Calculated properties

When orthorhombic LiPt5Cu3 (space group Pmmm, No. 47) is calculated with DFT (r2SCAN), the net spin moment is 0.00 μ_B/atom. When the (211) surface of Sn3O4 (space group P21/c) is calculated with DFT (r2SCAN), the surface energy σ is 0.61 J/m². When the Mg(In) defect in monoclinic InTeI (space group P21/c, No. 14) is calculated with the study of a defect (r2SCAN+rVV10, against HSE06's band edges, with one trapped carrier's self-interaction removed), the ΔH_f of the defect at E_F = E_VBM + E_g/2 in its most favorable growth limit is 0.94 eV, the defect PL peak position is 0.79 eV and the classical barrier for nonradiative carrier capture is 0.20 eV. We ran hybrid DFT (HSE06) on monoclinic Lu12Zr10O34(BO4)(PO4) (space group Cm, No. 8) and found that its computed VBM–CBM gap is 5.00 eV. When monoclinic TlAg3F6 (space group P21/c, No. 14) is calculated with hybrid DFT (HSE06), the computed VBM–CBM gap is 1.80 eV. We ran DFT (r2SCAN) on RbBa3TaO6 (space group R-3c) and found that its volume per atom is 17.9 Å³ per atom. We ran r2SCANh on triclinic Au2In22ZrGe8S44 (space group P-1, No. 2) (without spin polarization) and found that its computed VBM–CBM gap is 1.71 eV. We ran DFT (r2SCAN) on tetragonal BaLaPd2 (space group P4/mmm, No. 123) and found that its bulk modulus K is 50 GPa. When LaAlN2 (space group Pna21) is calculated with DD-RSH-CAM with spin-orbit coupling, the computed VBM–CBM gap is 3.22 eV. When NaSc5Ir4Ag2 (space group P4/mmm) is calculated with DFT (r2SCAN), the volume per atom is 17.9 Å³ per atom. When hexagonal MgIn9 (space group P-6m2, No. 187) is calculated with r2SCAN+rVV10, the net spin moment is 0.00 μ_B/atom. When ScAl13As14 (space group R3) is calculated with hybrid DFT (HSE06), the computed VBM–CBM gap is 2.17 eV. We ran r2SCAN+U on triclinic Nd2Cu(SO4)2(TeO3)2 (space group P-1, No. 2) and found that its ρ is 5.00 g cm⁻³ and its formation energy ΔE_cp relative to the most competing phases is -15 meV per atom. When monoclinic ScTi5N4 (space group C2/m, No. 12) is calculated with RPBE, the adsorption energy of atomic hydrogen at the GGA-RPBE level is -0.77 eV. We ran r2SCANh on La7Cu8RhO16 (space group P2/m) and found that its volume per atom is 17.1 Å³ per atom. When Na3LiGa3Ge3O12(OH) (space group R3c) is calculated with hybrid DFT (HSE06), the computed lowest direct bandgap is 4.15 eV and the computed SOC-corrected band gap is 4.14 eV.